Within TM, a F dopant on an O site (F(O)) (2-fold site) in orthorhombic ZnNiGeO4 (Cmcm) (1 out of 16) (remark: not the ground state; doubtful: the moment doesn't fit the electron count, so bands are partly filled on this k-mesh) is found to have a net spin moment of the cell of 7.291 μB and a largest spin moment on one atom of 1.610 μB.